Compound, Space group, Case, Method, Remark, Result
Pt₃Si, C2/m, N at an interstitial site, r²SCAN, with the framework broken, E_bind (single N interstitial) -3.12 eV
Pd₅Ge₂, C2/c, N at an interstitial site, r²SCAN, with the framework broken, E_bind (single N interstitial) -2.42 eV
Fe2GeSi, P4/mmm, interstitial N, GGA-PBEsol, -, E_bind (single N interstitial) -1.54 eV; volume occupied by a single inserted N atom 9.5 Å³; difference in total cell magnetic moment (with minus without one interstitial N atom) 3.11 μB
Ta₃AlC, Cmcm, N at an interstitial site, r²SCAN, -, E_bind (single N interstitial) 1.18 eV; volume occupied by a single inserted N atom 6.8 Å³; difference in total cell magnetic moment (with minus without one interstitial N atom) 0.00 μB